Simulation summary

monoclinic HfO2 [P21/c], Sn on Hf's site next to interstitial H, net spin 0 μB at charge -1 and 1 μB at charge -2, in a metastable form at charge -1
functional: HISS
remark: one charge is never the lowest (negative U); the pair isn't bound at some charges; such values missed their lab check
optical ionization energy (vertical) for electron detrapping from charge -2: 2.50 eV